DFT results

| compound | case | functional | remark | result |
|---|---|---|---|---|
| a-InZnO (In:Zn = 2:1) | 11 O atoms (those within 4 Å of the defect) at an O vacancy (charge 0; the missing O was bonded to 1 In and 3 Zn; nearest metals Zn at 1.9 Å, In at 2.2 Å, Zn at 2.3 Å, Zn at 2.3 Å and In at 3.3 Å) | DFT (r2SCAN) | not checked against measurements; a learned potential made the glass; includes a lasting rearrangement of the glass | mean initial-state O 1s binding-energy shift (relative to the same atoms without the defect) -0.02 eV |
| amorphous In-Ga-Zn oxide (In:Ga:Zn = 1:2:1) | 14 non-hydroxyl O atoms (those within 4 Å of the defect) at interstitial H (charge -1; as a hydroxyl; nearest metals In at 2.7 Å, In at 2.9 Å, Ga at 3.1 Å, Ga at 3.2 Å and In at 3.2 Å) | DFT (r2SCAN) | not checked against measurements; a learned potential made the glass; metals trap two of the electrons, and in HSE06 such forms are almost never as stable as charge +1; includes a lasting rearrangement of the glass; without the cell's charged background, about 0.2 eV higher per unit of positive charge | mean initial-state O 1s binding-energy shift (relative to the same atoms without the defect) -0.21 eV |
| amorphous form of InGaZnO4 | 16 O atoms (those within 4 Å of the defect) at an O vacancy with one H 2.3 Å away (charge +1; as H on metal; the missing O was bonded to 1 In, 1 Ga and 2 Zn; the metals nearest to the vacant site are Ga at 2.0 Å, Zn at 2.2 Å, Zn at 2.4 Å, In at 3.0 Å and Ga at 3.1 Å) | DFT (r2SCAN) | not checked against measurements; a learned potential made the glass; without the cell's charged background, about 0.2 eV higher per unit of positive charge | mean initial-state O 1s binding-energy shift (relative to the same atoms without the defect) 0.12 eV |
| a-InZnO (In:Zn = 1:3) | 17 O atoms (those within 4 Å of the defect) at an O vacancy holding two H (charge 0; as two H on metals; the missing O was bonded to 4 Zn; nearest metals Zn at 1.7 Å, Zn at 2.0 Å, Zn at 2.5 Å, Zn at 3.1 Å and Zn at 3.4 Å) | DFT (r2SCAN) | not checked against measurements; a learned potential made the glass; includes a lasting rearrangement of the glass | mean initial-state O 1s binding-energy shift (relative to the same atoms without the defect) -0.01 eV |
| non-crystalline In–Ga–Zn oxide with [In]:[Ga]:[Zn] = 4:1:1 | 12 non-hydroxyl O atoms (those within 4 Å of the defect) at interstitial H (charge +1; as a hydroxyl; nearest metals In at 2.4 Å, In at 2.6 Å, In at 2.7 Å, Ga at 2.8 Å and Ga at 2.8 Å) | DFT (r2SCAN) | not checked against measurements; a learned potential made the glass; includes a lasting rearrangement of the glass; without the cell's charged background, about 0.2 eV higher per unit of positive charge | mean initial-state O 1s binding-energy shift (relative to the same atoms without the defect) 0.03 eV |
| non-crystalline In–Ga–Zn oxide with [In]:[Ga]:[Zn] = 2:1:1 | 13 O atoms (those within 4 Å of the defect) at an O vacancy holding one H (charge -1; as H on metal; the missing O was bonded to 1 In, 1 Ga and 1 Zn; nearest metals Ga at 1.5 Å, In at 1.9 Å, Zn at 2.4 Å, Ga at 3.4 Å and Ga at 3.6 Å) | DFT (r2SCAN) | not checked against measurements; a learned potential made the glass; it may ionize in a larger cell; metals trap two of the electrons, and in HSE06 such forms are almost never as stable as charge +1; without the cell's charged background, about 0.2 eV higher per unit of positive charge | mean initial-state O 1s binding-energy shift (relative to the same atoms without the defect) -0.07 eV |
| non-crystalline In–Ga–Zn oxide with [In]:[Ga]:[Zn] = 3:2:1 | 11 non-hydroxyl O atoms (those within 4 Å of the defect) at interstitial H (charge +1; as a hydroxyl; nearest metals Ga at 2.4 Å, Zn at 2.4 Å, Zn at 2.6 Å, In at 2.6 Å and In at 2.7 Å) | DFT (r2SCAN) | not checked against measurements; a learned potential made the glass; without the cell's charged background, about 0.2 eV higher per unit of positive charge | mean initial-state O 1s binding-energy shift (relative to the same atoms without the defect) 0.08 eV |
| Al2O3 on InGaZnO4 (both amorphous) | model's 50 O atoms bonded to three Al in the amorphous Al2O3 in a stack | PBEsol on HSE06 geometries | atoms' shifts narrowly missed their lab check; one small model of the interface | mean initial-state O 1s binding-energy shift (relative to the mean line inside the amorphous Al2O3) 0.04 eV; lowest initial-state O 1s binding-energy shift (relative to the mean line inside the amorphous Al2O3) -1.01 eV; highest initial-state O 1s binding-energy shift (relative to the mean line inside the amorphous Al2O3) 0.80 eV |